| Formula | Space group | Case | Theory | Hole mass (harmonic mean over directions) [m_e] | Energy relative to the unstrained cell [meV/atom] | Mean in-plane stress, positive in tension [GPa] |
|---|---|---|---|---|---|---|
| Cl5 La3 O4 Ti1 | Pnma | -3% biaxial strain in the (100) plane, other dimensions held | r2SCAN+D3(BJ) | 0.901 | 22.62 | -6.844 |